Simulation summary

compound & symmetry & functional & remark & ΔE$_{f}$ [eV per atom] \\
\hline
Al$_{2}$P$_{2}$SnO$_{8}$ & P-3 & rev-vdW-DF2 & - & -1.89 \\
Au$_{7}$Si (gold silicide) & Fm-3m & AM05 & doubtful: it includes the strain energy of another functional's geometry & 0.06 \\
MgCu$_{3}$S$_{2}$TeSe & Pm & PET-OMat-S (machine-learned potential) & - & -0.34 \\
Si$_{2}$H$_{2}$Cl$_{4}$ & P2$_{1}$/c & DFT (LDA) & - & -1.02 \\
TiBr$_{2}$Cl & Amm2 & r²SCAN+D3(BJ) & - & -1.73 \\
Au-Cu compound Au$_{7}$Cu & Fmmm & DFT-HSE06 & - & -0.02 \\
Y$_{5}$Ti$_{3}$N$_{8}$ (yttrium titanium nitride) & R-3m & PET-MAD-S 1.6 (machine-learned potential) & - & -1.85 \\
Ti-Cu-Co compound Ti$_{5}$Cu$_{3}$Co$_{2}$ & P3m1 & PET-OMat-S (machine-learned potential) & - & 0.10 \\